Calculated properties

We ran r2SCAN on a Ga atom (bonded to 4 O; 2.84 Å from the defect) at an O vacancy (charge 0; the missing O was bonded to 1 In and 2 Zn; nearest metals Zn at 1.9 Å, In at 1.9 Å, Zn at 2.3 Å, Ga at 2.8 Å and Ga at 3.0 Å) in InGaZnO4 in the amorphous state (remark: not checked against measurements; a learned potential made the glass; with the core hole its sign may differ) and found that its initial-state Ga 1s core-level binding energy shift relative to the Ga average in the defect-free film is 0.10 eV and its defect-induced initial-state shift in the Ga 1s binding energy of the same atom is 0.09 eV.